Computed values

r2SCAN+rVV10 with HSE06 band edges run on Ag2ZnSnTe4 (I-4), antisite Ag on the Zn sublattice finished: number of singly occupied orbitals in the 0 charge state = 1, number of singly occupied orbitals in the -1 charge state = 0.00